When the reaction Ni(tmeda)* → Ni(CH3N(CH3)CH2CHN(CH3)CH3)* + H* on Al-terminated NiAl(100) (tmeda: tetramethylethylenediamine) is calculated with harmonic transition-state theory on optB88-vdW//rev-vdW-DF2 (remark: the same calculation in rev-vdW-DF2 missed its lab check on barriers; the barrier may be too low, as DFT didn't follow the whole path), the log10 of the forward rate constant in s⁻¹ (200 °C) is 2.4, the log10 of the forward rate constant in s⁻¹ (300 °C) is 4.4, the log10 of the forward rate constant in s⁻¹ (400 °C) is 5.8 and the log10 of the backward rate constant in s⁻¹ (300 °C, per site at unit coverages) is -1.2.